With revPBE, we obtain for rhombohedral La2InGaO6 [R-3] (remark: doubtful: the cell and its end members may not have kept one structure) a mixing enthalpy with respect to R-3c LaGaO3 and R-3c LaInO3 of 10.04 meV atom⁻¹.